Calculated properties

elementary step CH₃C(O)₂CHC(CH₃)O* + O* → CH₃C(O)₂CHC(CH₂)O* + OH* on Ru(101̄1)
functional: harmonic transition-state theory on optB88-vdW//rev-vdW-DF2
remark: the same calculation in rev-vdW-DF2 missed its lab check on barriers; the barrier may be too low, as DFT didn't follow the whole path
log₁₀(k1/s⁻¹), forward step, per site with θ = 1 for each adsorbed reactant, T = 200 °C: 0.8
log₁₀(k1/s⁻¹), forward step, per site with θ = 1 for each adsorbed reactant, T = 300 °C: 2.9
log₁₀(k1/s⁻¹), forward step, per site with θ = 1 for each adsorbed reactant, T = 400 °C: 4.3
log₁₀(k_−1/s⁻¹), reverse step, per site with θ = 1 for each reacting adsorbate, T = 300 °C: 3.5

Zn(C₂H₅)_ads + MoOF₄_ads → Zn(C₂H₅)F_ads + MoOF₃_ads over Mo(110)
functional: harmonic transition-state theory on optB88-vdW//rev-vdW-DF2
remark: the same calculation in rev-vdW-DF2 missed its lab check on barriers; only an estimate, as no saddle converged
log₁₀(k1/s⁻¹), forward step, per site with θ = 1 for each adsorbed reactant, T = 200 °C: 3.1
log₁₀(k1/s⁻¹), forward step, per site with θ = 1 for each adsorbed reactant, T = 300 °C: 4.9
log₁₀(k1/s⁻¹), forward step, per site with θ = 1 for each adsorbed reactant, T = 400 °C: 6.2
log₁₀(k_−1/s⁻¹), reverse step, per site with θ = 1 for each reacting adsorbate, T = 300 °C: 4.1

reaction Rh(acac)(CO)2* + O* → Rh(CH3C(O)CHC(CH2)O)(CO)2* + OH* on Rh(111), acac: acetylacetonate
functional: harmonic transition-state theory on rev-vdW-DF2
remark: this method missed its lab check on barriers; the barrier may be too low, as DFT didn't follow the whole path
log₁₀(k1/s⁻¹), forward step, per site with θ = 1 for each adsorbed reactant, T = 200 °C: 4.0
log₁₀(k1/s⁻¹), forward step, per site with θ = 1 for each adsorbed reactant, T = 300 °C: 5.5
log₁₀(k1/s⁻¹), forward step, per site with θ = 1 for each adsorbed reactant, T = 400 °C: 6.6
log₁₀(k_−1/s⁻¹), reverse step, per site with θ = 1 for each reacting adsorbate, T = 300 °C: 4.0

SiH₂N(C(CH₃)(NCH₃))(CH₃)* → Me-amd* + SiH₂* on the Ir(111) surface, Me-amd: N,N'-dimethylacetamidinate
functional: harmonic transition-state theory on r²SCAN+rVV10//rev-vdW-DF2
remark: the same calculation in rev-vdW-DF2 missed its lab check on barriers
log10 of the forward rate constant in s⁻¹ at 200 °C: 3.3
log10 of the forward rate constant in s⁻¹ at 300 °C: 5.1
log10 of the forward rate constant in s⁻¹ at 400 °C: 6.4
log₁₀(k_−1/s⁻¹), reverse step, per site with θ = 1 for each reacting adsorbate, T = 300 °C: 1.1

MoBr* + H* → Mo* + HBr* on the silicon-terminated (112) surface of tetragonal MoSi₂
functional: harmonic transition-state theory on RPBE//rev-vdW-DF2
log₁₀(k1/s⁻¹), forward step, per site with θ = 1 for each adsorbed reactant, T = 200 °C: -14.7
log₁₀(k1/s⁻¹), forward step, per site with θ = 1 for each adsorbed reactant, T = 300 °C: -9.8
log₁₀(k1/s⁻¹), forward step, per site with θ = 1 for each adsorbed reactant, T = 400 °C: -6.4
log₁₀(k_−1/s⁻¹), reverse step, per site with θ = 1 for each reacting adsorbate, T = 300 °C: 10.7